DFT results

Q: What does PBEsol + defect scattering theory give for Siᵢ in Al₃Ni₂ (space group #164) (remark: not checked against measurements)?
A: The residual resistivity in the dilute limit (averaged over directions) is 10.0 μΩ cm per at.%.